Computed values

MACE-MPA-0+D3(BJ) (machine-learned potential) gives LiCaHGeO4 in P2_1 an E_form of -2.29 eV atom⁻¹.